Calculations on the reaction O-AlEt2* + H2O + H2O → O-AlEt(OH)* + C2H6 + H2O (co-reactant's ligand exchange; following O-H* + AlEt3 → O-AlEt2* + C2H6; the grafted Al is bonded to one O and one OH of the surface) on α-cristobalite SiO2(101) with 4.9 single silanols per nm² (1.63 nm² cell) with r2SCAN+rVV10 yield a d(H–O) at the TS (bond formed) of 1.00 Å, a d(H–C) at the TS (bond formed) of 1.53 Å, a d(Al–O) at the TS (bond formed) of 1.80 Å, a transition-state interatomic distance of the O–H bond broken in the reaction, smaller of two values of 1.13 Å, a transition-state interatomic distance of the O–H bond broken in the reaction, larger of two values of 1.65 Å and a R(Al-C) in the transition-state geometry, bond broken of 2.08 Å.